Computed values

Compound, Symmetry, System, Functional, Remark, ΔE for the lowest-energy site swap of two unlike atoms [eV]
MnAu2 intermetallic, "I4/mmm, #139", -, r²SCAN, -, 1.16
Th3RuTe2 (thorium ruthenium telluride), "C2/m, #12", -, r2SCAN+rVV10, -, 0.87
NiPt5 intermetallic, "Cmmm, #65", -, r²SCAN, -, 0.17
Ba2In intermetallic, "Pnma, #62", -, r²SCAN, -, 0.94
HfNiSb (hafnium nickel antimonide), "Pnma, #62", -, r²SCAN, -, 2.40
HgBi2 intermetallic, "P-3m1, #164", -, r2SCAN+rVV10, -, 0.44
Na2AuBi intermetallic, "Cmcm, #63", -, r²SCAN, -, 1.01
MnPt5Ge (manganese platinum germanide), "P4/mmm, #123", -, r²SCAN, -, 1.18
PuGa4 intermetallic, "Imma, #74", -, r²SCAN, -, 2.18
AgGaTe2, I-42d, -, r²SCAN, -, 1.12
FeZn2 intermetallic, "Cmcm, #63", -, r²SCAN, -, 0.48
TiMnFe4 intermetallic, "F-43m, #216", -, r²SCAN, -, 0.43
IrSi2, Fm-3m, -, r²SCAN, -, 2.15
Sm2PdO4, Cmce, -, r²SCAN, -, 1.69
KLuMnWO6, P21, elements: metals, r2SCAN+U, -, 0.77
Ba2AuBi intermetallic, "Fm-3m, #225", -, r²SCAN, -, 1.42
SmGaTe2, R-3m, elements: metals, r²SCAN, -, 0.60
Mn6Rh5Ga intermetallic, "Cmmm, #65", -, r²SCAN, -, 0.03
Hg2Cd2ZnSe5 (mercury cadmium zinc selenide), "I-4m2, #119", -, r2SCAN+rVV10, -, -0.10
wurtz-stannite CdLi2GeS4, -, -, r²SCAN, -, 0.28
anti-Th3P4-type Bi3La4, -, -, r²SCAN, -, 3.85
TaNi intermetallic, "R-3m, #166", -, r²SCAN, -, -0.53
half-Heusler BiNiY, -, -, r2SCAN+rVV10, another defect is cheaper, 6.13
Mn6Co5Ga intermetallic, "Cmmm, #65", -, r²SCAN, -, -0.28